{"formula": "Zr2CN", "sg": "Pmmm", "case": "oxygen on the nitrogen site, +3% biaxial strain in the (100) plane (cubic {110}), 1 in 8 substituted", "xc": "LDA", "near-Fermi-level density of states (DOS, window half-width ≈ 0.4 eV) [states/eV per atom]": 0.269}
{"formula": "LiGa", "sg": "Fd-3m", "xc": "r2SCAN", "near-Fermi-level density of states (DOS, window half-width ≈ 0.4 eV) [states/eV per atom]": 0.169}
{"formula": "fcc Ca", "xc": "BLYP", "near-Fermi-level density of states (DOS, window half-width ≈ 0.4 eV) [states/eV per atom]": 1.245}
{"formula": "AgSb2AlTe5", "sg": "P3m1", "xc": "r2SCAN+rVV10", "near-Fermi-level density of states (DOS, window half-width ≈ 0.4 eV) [states/eV per atom]": 0.214}
{"formula": "CGe4Si7", "sg": "Cm", "xc": "PBEsol", "near-Fermi-level density of states (DOS, window half-width ≈ 0.4 eV) [states/eV per atom]": 0.111}
{"formula": "ordered Si2.5Ge0.5C2", "sg": "Cm", "xc": "PBEsol", "near-Fermi-level density of states (DOS, window half-width ≈ 0.4 eV) [states/eV per atom]": 0.103}
{"formula": "Ag-Al compound AgAl3", "sg": "C2/m", "case": "germanium on the aluminum site (next to 4 Ag and 8 Al), 1 out of 27", "xc": "PBE", "near-Fermi-level density of states (DOS, window half-width ≈ 0.4 eV) [states/eV per atom]": 0.358}
{"formula": "CuGaGe2O6", "sg": "R3", "xc": "LDA", "near-Fermi-level density of states (DOS, window half-width ≈ 0.4 eV) [states/eV per atom]": 0.097}
{"formula": "CoNiGe4 (cobalt nickel germanide)", "sg": "R-3m", "case": "neutral vacancy on the cobalt sublattice, periodic cell with 24 atoms", "xc": "PBE", "near-Fermi-level density of states (DOS, window half-width ≈ 0.4 eV) [states/eV per atom]": 0.442}
{"formula": "Mo3ReTe8 (molybdenum rhenium telluride)", "sg": "Pmm2", "case": "antimony on the tellurium site (site 4 of 4), 3.12% Sb substitution", "xc": "r2SCAN", "near-Fermi-level density of states (DOS, window half-width ≈ 0.4 eV) [states/eV per atom]": 0.259}
{"formula": "CrNbS4 (chromium niobium sulfide)", "sg": "P-6m2", "xc": "optB86b-vdW", "remark": "doubtful: a missing or small moment may come from starting with too little spin, or none", "near-Fermi-level density of states (DOS, window half-width ≈ 0.4 eV) [states/eV per atom]": 0.493}
{"formula": "ordered Ba0.5Sr0.5", "sg": "Pm-3m", "xc": "revPBE", "near-Fermi-level density of states (DOS, window half-width ≈ 0.4 eV) [states/eV per atom]": 1.156, "G_Hill [GPa]": 13.52, "Young's modulus E in the Hill approximation [GPa]": 32.76, "mixing enthalpy (reference states: Ba and Sr, both in space group Im-3m) [meV/atom]": -1.311, "Hill-averaged Poisson ratio": 0.212}
{"formula": "TiNbN2", "sg": "P4/mmm", "xc": "PBE", "near-Fermi-level density of states (DOS, window half-width ≈ 0.4 eV) [states/eV per atom]": 0.462}
{"formula": "t-PtBi2", "case": "lead on the bismuth site (site 1 of 3), 5.56% Pb substitution", "xc": "PBE", "near-Fermi-level density of states (DOS, window half-width ≈ 0.4 eV) [states/eV per atom]": 0.431}
{"formula": "Sc2PCl3", "sg": "P4/mmm", "case": "lead on the scandium site, 1 out of 8", "xc": "PBE", "remark": "doubtful", "near-Fermi-level density of states (DOS, window half-width ≈ 0.4 eV) [states/eV per atom]": 0.336}
{"formula": "Ta4MnS8 (tantalum manganese sulfide)", "sg": "P6_3/mmc", "xc": "PBE", "remark": "doubtful", "near-Fermi-level density of states (DOS, window half-width ≈ 0.4 eV) [states/eV per atom]": 0.357, "spin polarization near EF [%]": 27.56}
{"formula": "cubic TaC", "xc": "PBEsol", "remark": "doubtful", "near-Fermi-level density of states (DOS, window half-width ≈ 0.4 eV) [states/eV per atom]": 0.301}
{"formula": "alpha-MnS", "xc": "PBE", "remark": "not the ground state", "near-Fermi-level density of states (DOS, window half-width ≈ 0.4 eV) [states/eV per atom]": 0.539, "spin polarization near EF [%]": -5.24, "highest spin magnetic moment among all atomic sites [Bohr magnetons]": 4.026, "lab value": "ordered moment 5 μB (α, for Mn, 4.2 K)"}
{"formula": "Li-Pd-Ga compound LiPdGa2", "sg": "Fm-3m", "case": "neutral vacancy on the palladium sublattice, periodic cell with 32 atoms", "xc": "PBEsol", "near-Fermi-level density of states (DOS, window half-width ≈ 0.4 eV) [states/eV per atom]": 0.264}
{"formula": "Zr2TaRuO8 (zirconium tantalum ruthenium oxide)", "sg": "Imm2", "xc": "PBEsol", "remark": "doubtful", "near-Fermi-level density of states (DOS, window half-width ≈ 0.4 eV) [states/eV per atom]": 0.298, "spin polarization near EF [%]": -68.32}
{"formula": "Ta2TiVSe8 (tantalum titanium vanadium selenide)", "sg": "C2/m", "xc": "r2SCAN", "near-Fermi-level density of states (DOS, window half-width ≈ 0.4 eV) [states/eV per atom]": 0.402, "spin polarization near EF [%]": 52.37, "highest spin magnetic moment among all atomic sites [Bohr magnetons]": 1.924}
{"formula": "Pt3TeSe5", "sg": "P3m1", "case": "neutral vacancy on the selenium sublattice (site 4 of 5), periodic cell with 36 atoms", "xc": "rev-vdW-DF2", "near-Fermi-level density of states (DOS, window half-width ≈ 0.4 eV) [states/eV per atom]": 0.304}
{"formula": "W", "sg": "Im-3m", "case": "hafnium at a substitutional site, 1 out of 32", "xc": "PBEsol", "near-Fermi-level density of states (DOS, window half-width ≈ 0.4 eV) [states/eV per atom]": 0.437}
{"formula": "BaCaSb4", "sg": "Pm", "xc": "revPBE+D3(BJ)", "near-Fermi-level density of states (DOS, window half-width ≈ 0.4 eV) [states/eV per atom]": 0.286}